[r²SCAN] ordered GaP0.25As0.5Sb0.25 in I-42m, no. 121: density = 5.145 g/cm³, mean distance to the nearest neighbour = 2.428 Å, lattice constant a = 5.734 Å, lattice constant c = 11.42 Å, mean distance from the Ga site to its 4 nearest neighbours = 2.482 Å